[DFT (r2SCAN)] YTlSTe (R3m): lowest optical-branch frequency at the BZ center (negative for an imaginary mode) = 45.73 cm-1, κl,avg (300 K) = 1.319 W m⁻¹ K⁻¹, lattice thermal conductivity κ⊥ (normal to c) at 300 K = 1.593 W m⁻¹ K⁻¹, isotropic average of the lattice thermal conductivity tensor at 300 K in the absence of isotopic disorder = 1.323 W m⁻¹ K⁻¹
[DFT (PBEsol)] ZrTiFe₂ (P4/mmm): bulk modulus K = 188 GPa